Zr6RuIn (space group R-3) / r2SCAN meta-GGA / imaginary part of the interband dielectric function at 0.5 eV: 77 / imaginary part of the interband dielectric function at 0.75 eV: 65 / imaginary part of the interband dielectric function at 1 eV: 50 / imaginary part of the interband dielectric function at 1.25 eV: 34 / imaginary part of the interband dielectric function at 1.5 eV: 28 / imaginary part of the interband dielectric function at 2 eV: 24
Hf4GaC2Bi (space group P-6m2, No. 187) / r2SCAN meta-GGA / imaginary part of the interband dielectric function at 3 eV: 11 / imaginary part of the interband dielectric function at 5 eV: 11
ScPTe (space group Pmm2, No. 25) / r2SCAN+rVV10 / imaginary part of the interband dielectric function at 3 eV: 11 / imaginary part of the interband dielectric function at 5 eV: 8.4
Ga6Rh5 (space group Immm, No. 71) / r2SCAN meta-GGA / imaginary part of the interband dielectric function at 0.5 eV: 56 / imaginary part of the interband dielectric function at 0.75 eV: 23 / imaginary part of the interband dielectric function at 1 eV: 19 / imaginary part of the interband dielectric function at 1.25 eV: 25 / imaginary part of the interband dielectric function at 1.5 eV: 24 / imaginary part of the interband dielectric function at 2 eV: 16